DFT results

Compound & System & Method & Remark & Result \\
\hline
fivefold site of GaF3(01-12) & ligand transfer F* + SiCl4 → Cl* + SiFCl3, which hands Cl to a top Ga atom (originally bonded to 5 F), lateral cell area of 2.01 nm² & r²SCAN+rVV10 & this method missed its lab check on barriers; a more strongly bound state lies off this path & overall activation barrier including product desorption (maximum energy increase from any state to a subsequent one) 0.54 eV \\
hydroxylated wurtzite ZnO(10-10), with 3.0 terminal OH, 3.0 bridging OH and 3.0 H2O per nm² & reaction O-H* + SiH(NMe2)3 → O-SiH(NMe2)2* + HNMe2 (first ligand exchange), 1.34 nm² cell & rev-vdW-DF2//r²SCAN+rVV10 & r2SCAN+rVV10 missed its lab check on barriers; a higher saddle may lie on the way; a lower path may exist; the path ends above the lowest product, and the step's own rise may be far lower & effective energy barrier including the desorption step (largest climb from any state to any later state) 0.61 eV \\
N diffusion from a deeper to a shallower site at Al/Ru-terminated RuAl(110) & weakest-bound N_ads of 4 per cell (5.3 atoms nm⁻²), starting 2.15–4.3 Å below the surface and ending in the first 2.15 Å below it, both at minimum-energy sites, coadsorbates staying on the surface & rev-vdW-DF2 & not checked against measurements & ZPE-uncorrected overall barrier 1.92 eV; ZPE-corrected barrier minus uncorrected barrier -0.04 eV; ν0(300 °C) 9.8e+12 s⁻¹ \\
fluorinated (0001)-oriented alpha-phase Al2O3, fluorine areal density 10.2×10¹⁴ cm⁻² & ligand transfer F* + GaCl3 → Cl* + GaFCl2, which hands Cl to a top Al atom (originally bonded to 2 O and 2 F), lateral cell area of 1.37 nm² & HSE06-D3(BJ)//r²SCAN+rVV10 & r2SCAN+rVV10 missed its lab check on barriers; a higher saddle may lie on the way; a more strongly bound state lies off this path; the starting site has a lower form & overall activation barrier including product desorption (maximum energy increase from any state to a subsequent one) 1.67 eV \\
hydroxylated HfO2 (monoclinic) (-111), 2.3 terminal + 2.3 bridging OH/nm^2 & reaction O-H* + O-Zr(NMe2)3* → (O)2Zr(NMe2)2* + HNMe2 (later ligand exchange; following O-H* + Zr(NMe2)4 → O-Zr(NMe2)3* + HNMe2; the grafted Zr is bonded to two O of the surface), 1.31 nm² slab cell & rev-vdW-DF2//r²SCAN+rVV10 & r2SCAN+rVV10 missed its lab check on barriers; other bonds change too; the path ends above the lowest product, and the step's own rise may be far lower & effective energy barrier including the desorption step (largest climb from any state to any later state) 1.73 eV \\
β-ZrF4(-111) & ligand transfer F* + SOCl2 → Cl* + SOFCl, which hands Cl to a top Zr atom (originally bonded to 6 F), 1.80 nm² cell & ωB97M-V//r²SCAN+rVV10 & r2SCAN+rVV10 missed its lab check on barriers; includes a rearrangement after desorption; the barrier may be largely the molecule's release from another site & overall activation barrier including product desorption (maximum energy increase from any state to a subsequent one) 1.55 eV \\
N penetration into stepped Ru(10-15) & weakest-bound N_ads of 10 per cell (9.9 atoms nm⁻²), starting in the first 2.15 Å below the surface and ending 2.15–4.3 Å below it, both at minimum-energy sites, coadsorbates staying on the surface & BEEF-vdW on rescaled rev-vdW-DF2 geometries & not checked against measurements & ZPE-uncorrected overall barrier 1.89 eV \\
H out-diffusion at the N-terminated ε-TaN(10-11) surface & 1.2 H/nm², subsurface (≤ 2.15 Å deep) → surface, most stable site of each & BEEF-vdW on rescaled rev-vdW-DF2 geometries & not checked against measurements & ZPE-uncorrected overall barrier 0.02 eV \\
hydroxylated bixbyite In2O3(111) with 3.4 bridging OH per nm² & etch step *In + *OH + HCl(g) + H2O(g) → *In-Cl + H2O(g) + H2O(g) (HCl turning OH into H2O, with H2O as the proton's relay), periodic slab with a lateral area of 1.78 nm² & RPBE//r²SCAN+rVV10 & not checked against measurements; a higher saddle may lie on the way; includes a rearrangement after desorption; no saddle was found; the barrier from the intact adsorbed state is unknown & overall Ea (max. rise from any state to a later one, incl. desorption) 0.47 eV \\
H penetration into stepped Ir(211) & 15.1 H/nm² (11/cell), weakest-bound adatom, surface → subsurface (≤ 2.15 Å deep), most stable site of each, rest on the surface & rev-vdW-DF2 & not checked against measurements; a lower route may have been missed & ZPE-uncorrected overall barrier 1.35 eV; ZPE-corrected barrier minus uncorrected barrier 0.01 eV; ν0(300 °C) 8.6e+12 s⁻¹ \\
bare α-quartz SiO2(0001), closed by siloxane bridges & etch step (*O)2SiF2 + HF(g) + H2O(g) → (*O)SiF3 + *OH + H2O(g) (HF breaking the Si-O back bond, with H2O as the proton's relay; once the site has reacted with 2 HF), 1.44 nm² cell & RPBE//r²SCAN+rVV10 & r2SCAN+rVV10 missed its lab check on barriers; a better way to the gas may need less & overall Ea (max. rise from any state to a later one, incl. desorption) 0.66 eV \\
amorphous Ta2O5 with 4.7 OH groups per square nanometer & reaction O-H* + O-Hf(NMe2)3* → (O)2Hf(NMe2)2* + HNMe2 (later ligand exchange; following O-H* + Hf(NMe2)4 → O-Hf(NMe2)3* + HNMe2; the grafted Hf is bonded to one O and one OH of the surface), 1.27 nm² slab cell & ωB97M-V//r²SCAN+rVV10 & r2SCAN+rVV10 missed its lab check on barriers; one patch of a glass that a learned potential made; the path ends above the lowest product, and the step's own rise may be far lower; the starting surface has a lower form & effective energy barrier including the desorption step (largest climb from any state to any later state) 1.86 eV \\